Task: estimate the r²SCAN result for CoGe2 (Cmce).
Answer: near-Fermi-level density of states (DOS, window half-width ≈ 0.4 eV) 0.372 states/eV per atom

Q: What does DFT-LDA give for HfZr₄CN₄ (R3̄m, rhombohedral) (uniaxial strain ∥ [0001]: +1.5%)?
A: The a-axis length is 3.198 Å, the unit-cell parameter c is 39.94 Å, the ρ is 8.609 g/cm^3, the average nearest-neighbor distance is 2.261 Å, the shortest Hf–X distance (X in the first shell) is 2.239 Å and the maximum first-shell bond length around hafnium is 2.239 Å.

Task: estimate the PBE0@PBE result for Hf3ZrO8 (P-4m2) (+0.75% biaxial strain in the (100) plane).
Answer: calculated Eg (direct) 7.111 eV

Q: What does GGA-PBE give for AuCuSn8 (C222) (remark: doubtful)?
A: The near-Fermi-level density of states (DOS, window half-width ≈ 0.2 eV) is 0.446 states/eV per atom.